DFT results

We ran r2SCAN+rVV10 on monoclinic Ga1 I4 Y1 (C2/m) and found that its average interlayer spacing is 6.831 angstrom.

When monoclinic Ca3 Ni1 Pd1(010) (P2$_{1}$/m) (6.2 Å film) is calculated with r2SCAN meta-GGA, the γ$_{surf}$ is 0.75 J/m2.